Computed values

With r2SCAN+D4, we obtain for AlPSiSe (space group P3m1) an average volume per atom of 23 Å³ per atom.
With r²SCAN, we obtain for In2Ga4N3Sb3 (space group P3m1) an average volume per atom of 21 Å³ per atom.
With HSE06, we obtain for BaLa<sub>2</sub>Se<sub>3</sub> (space group P-3m1) an average volume per atom of 30 Å³ per atom.
Calculations on Ga4NP3 (space group Pmm2) with r²SCAN yield an average volume per atom of 18 Å³ per atom.